Computed values

compound, symmetry, case, theory, remark, result
alpha-quartz silica, P3221, "F-C pair (F_O–C_Si), charge 0, C1 symmetry, atom: the defect's C, with 3 O as neighbours", r2SCAN meta-GGA, -, "single-atom (Einstein) wavenumber (stiffest axis, with all other atoms held) 1026 cm-1; single-atom (Einstein) wavenumber (middle axis, with all other atoms held) 967 cm-1; single-atom (Einstein) wavenumber (softest axis, with all other atoms held) 746 cm-1"
4H-silicon carbide, -, "Ti-O pair (Ti_Si–O_C), 4H polytype, charge 0, Cs symmetry, atom: the defect's O, with 2 Si and 1 Ti as neighbours", PBEsol at r²SCAN's lattice, the ground state's spin is unsure, "single-atom (Einstein) wavenumber (stiffest axis, with all other atoms held) 710 cm-1"